{"compound": "amorphous Sb31As9Se60", "method": "r²SCAN with HSE06's shift", "remark": "a learned potential made the glass; this method failed a lab check: Tauc gap, between like materials", "computed band gap energy by the Tauc method [eV]": 1.44}
{"compound": "amorphous Sb19Ge16S43Te22", "method": "r²SCAN with HSE06's shift", "remark": "a learned potential made the glass; this method failed a lab check: Tauc gap, between like materials", "computed band gap energy by the Tauc method [eV]": 1.27}
{"compound": "amorphous Sn47In44W9 oxide", "method": "r²SCAN with HSE06's shift", "remark": "a learned potential made the glass", "computed band gap energy by the Tauc method [eV]": 2.71, "index of refraction (n) for 633 nm light": 2.091}
{"compound": "non-crystalline Si/Sr-doped ZrO2 (15 cation % Si and 9 cation % Sr)", "method": "r²SCAN with HSE06's shift", "remark": "a learned potential made the glass", "computed band gap energy by the Tauc method [eV]": 5.22, "index of refraction (n) for 633 nm light": 2.072}